First-principles data

HSE06-D3(BJ) on r2SCAN+rVV10 geometries gives one H2 molecule on free-standing pristine monolayer h-BN (at the equilibrium physisorption geometry) a calculated HOMO–LUMO gap at the Γ point in a periodic sheet of 72 atoms of 5.67 eV.